Simulation summary

compound  space group  theory  V/N [A^3/atom]
Au3GaSn  #11  PBEsol  19.7